At the PBE+D3(BJ) level, Sb$_{4}$SeS$_{3}$I$_{4}$ (space group Pm) shows an energy of mixing from SbSeI and SbSI in the Pnma structure of 1.837 meV/atom.

At the PBE+D3(BJ) level, Sb$_{2}$SeSI$_{2}$ (space group Pmc2$_{1}$) shows an energy of mixing from SbSeI and SbSI in the Pnma structure of 4.122 meV/atom.